Sc2Pd2Al3 in C2/m was studied in r²SCAN, where its elastic constant (C44) equals 85.2 GPa, its elastic constant (C55) equals 53.7 GPa, its elastic constant (C66) equals 46.2 GPa, its elastic constant (C15) equals -0.4 GPa, its elastic constant (C25) equals -5.3 GPa and its elastic constant (C35) equals 28.3 GPa.

Within r²SCAN, ScHfIrAu in P4mm, No. 99 is found to have a mean Bader charge (Sc) of 1.63 e, a mean Bader charge (Hf) of 1.73 e, a mean Bader charge (Ir) of -1.89 e and a mean Bader charge (Au) of -1.47 e.

Within r2SCAN+rVV10, Cs₄SnCl₆ in R3̄c, No. 167 is found to have an electrons per atom (filled shells, Cs 5p) of 6.0, a band centre from the valence band top (filled shells, Cs 5p) of -7.37 eV, an electrons per atom (filled shells, Sn 5s) of 1.9, a band centre from the valence band top (filled shells, Sn 5s) of -4.44 eV, an electrons per atom (filled shells, Sn 5p) of 1.4 and an electrons per atom (filled shells, Cl 3p) of 5.7.

Within r²SCAN, Ta₅NbRu₄ in C2/m, No. 12 is found to have an absorption of a small sphere in water (400 to 700 nm) of 8.8 μm²/μm³ and an absorption of a small sphere in water (700 to 1350 nm) of 3.2 μm²/μm³.